Formula  Space group  Functional  Remark  Debye temperature derived from elastic moduli [K]
PtNi2F8  C2/m  GGA-PBEsol  not the ground state  336.9
zinc tantalate  P42/mnm  GGA-PBEsol  -  470.1
Sr2Ba3CaN2Sb2  Fmmm  r²SCAN  -  280.6
Al3N2As  Cmc21  MACE-MPA-0 (machine-learned potential)  -  550.1
Y3Te2S2  C2/m  GGA-PBEsol  -  266.5
Pt5Zn3V  Imm2  MACE-MPA-0 (machine-learned potential)  -  260.4
GaAlW2Se8  Cm  r²SCAN  -  259.1
SnPb3TeSSe2  C2/m  SevenNet-0 (machine-learned potential)  -  166.5
ordered Ta0.5Nb0.5Ge2  C2/m  GGA-PBEsol  -  468.3
PdCs2Te2  Pbam  HISS  -  105.9
GaPtCa  P-6m2  GGA-PBEsol  -  204.5
Zn2HgMgTe4  P3m1  GGA-PBEsol  -  178.9
cesium dibromoiodide  R-3m  GGA-PBEsol  -  106.2
Bi2AuAg7In4Sb2  Cm  PET-OMAD-S (machine-learned potential)  -  145.7
BiCu2Sr2Sb  C2/m  r²SCAN  -  253.4
AlHgCdCuS4  I-4  PET-MAD-S 1.6 (machine-learned potential)  -  255.3
CuLi2As  Cmcm  PET-MAD-S 1.6 (machine-learned potential)  -  345.4
Hf3ZrSe4H8  R3m  PET-OMAD-S (machine-learned potential)  -  485.5
Mo5NbCN5  Pm  PET-MAD-S 1.6 (machine-learned potential)  -  573.3
Ga2Al2NP3  Cm  PET-OMAD-S+D3(BJ) (machine-learned potential)  -  482.2
CaSrCsO6I  R3  GGA-PBEsol  -  309.9
SnCoTi  Pnma  GGA-PBEsol  -  368.4
PbPt10GeP2  I4/mmm  PET-OMat-S (machine-learned potential)  -  181.9
Hg3Pd4  Immm  r²SCAN  -  184.6
TiNi2CuAl2  Amm2  GGA-PBEsol  -  444.5
BaSrCuAsO  Pm  HSE  -  284.3
Sr2ZnAsSb  Cmc21  PET-OMat-S+D3(BJ) (machine-learned potential)  -  245.3
GaAl3CoRuSc3  P-6  MACE-MPA-0 (machine-learned potential)  -  442.5
HfZrSn  Pnma  GGA-PBEsol  -  282.9
WNbTaHfSi2  Cm  PET-OMAD-S (machine-learned potential)  -  351.8
CsRbSr2Cl6  Cmmm  GGA-PBEsol  -  184.8
ZrRa2O4  I4/mmm  GGA-PBEsol  -  319.5